Computed values

1. SSeY (Cmcm, No. 63): r²SCAN+rVV10 smallest eigenvalue of the plasma frequency tensor 0.36 eV, solar-weighted absorptance of a planar surface 63 %, localised surface plasmon Q factor (−ε1/ε2) for 633 nm light 0.00, reflectance R at λ = 633 nm 39 %, luminous transmittance in daylight (10 nm film) 87 %, polarization-dependent reflectance difference (633 nm) 54 points
2. PbSb2O6-type calcium metaantimonate (P-31m, No. 162): DD-RSH-CAM with spin-orbit coupling calculated DD-RSH-CAM minimum direct gap minus fundamental gap 0.26 eV
3. CLa5Pb3 (P6_3/mcm, No. 193): DFT-PBEsol mass per unit volume 8.26 g cm⁻³, density of states at the Fermi energy 1.28 per eV per atom
4. Cl2FGeRb (Cm, No. 8): r²SCAN+rVV10 magnetic moment 0.00 μB/atom
5. IK2NO3 (R3m, No. 160): DFT-r2SCAN volume 24.8 Å³ per atom
6. CsF5 (Imm2, No. 44): r²SCAN with independent particles and HSE06's gap, at 589 nm birefringence at 589 nm (if below the direct band gap) 0.667, index of refraction at λ = 589 nm (if hν is below the direct bandgap) 1.81
7. AlB2O12P3 (P1, No. 1): DFT-r2SCAN mass per unit volume 2.25 g cm⁻³, energy of cohesion 5.92 eV/atom
8. Ba3TiS5 (I4/mcm): r²SCAN+rVV10 mass per unit volume 4.19 g cm⁻³, signed distance to the hull of all other phases (positive above) -13 meV per atom, energy of cohesion 5.22 eV/atom